When Ca$_{2}$In$_{2}$I$_{3}$Cl$_{3}$ in Cm is calculated with WC (remark: doubtful: it includes the strain energy of another functional's geometry), the mixing enthalpy with respect to Cmcm CaInCl$_{3}$ and Cmcm CaInI$_{3}$ is 1.679 meV atom⁻¹.